Computed values

At the GGA-PBEsol level, Fe2Ni5 (R-3m) shows a volume of 10.6 Å³/atom.
According to HSE, Ag2HgGeO2Te2 (C2, No. 5) has a volume of 21.9 Å³/atom.